* In diffusion in bulk hcp Ru: r2SCAN (remark: this method missed its lab check) energy penalty for substitutional occupancy by In relative to its most stable state there 0.00 eV, relative stability of the In_Ru–V_Ru pair (energy above the most stable In state there) 2.29 eV